DFT results

compound & symmetry & case & functional & ionization potential [eV] \\
\hline
indium monoselenide & #160 & two-dimensional (2D) nanosheet, 3 monolayers & HSE06@PBE & 5.82 \\